Al₃N₂P (Imm2)
functional: WC
calculated band-gap energy: 0.00 eV